Simulation summary

| crystal | system | theory | remark | infrared intensity per cell of a single line as high as the gain peak [km/mol] |
|---|---|---|---|---|
| pristine Ir(111) slab | gain peak (mostly the umbrella of CH3 bonded to Pt) in the infrared difference spectrum (after less before, reacting groups only, field normal to the surface, 20 cm-1 line width) of the step Pt(MeCp)Me3 → Pt(MeCp)Me2* + Me*, cell covering 1.0 square nanometres | r²SCAN+rVV10 | not checked against measurements; other bonds also changed, which the equation doesn't show; the product may have lower forms | 7.7 |
| amorphous Al2O3 with 7.2 OH per nm² | gain peak (mostly the bend of OH bonded to two Al; the higher in wavenumber of 2 such) in the infrared difference spectrum (after less before, reacting groups only, field normal to the surface, 20 cm-1 line width) of the step O-H* + HfCl4 → O-HfCl3* + HCl, 1.1 nm² cell | r²SCAN+rVV10 | not checked against measurements; one small patch, and a learned potential made the glass; other bonds also changed, which the equation doesn't show; the product may have lower forms | 5.2 |